Crystal  Symmetry  Functional  Average volume per atom [Å³ per atom]
Li8NpSe6  R-3, #148  r2SCAN  19.9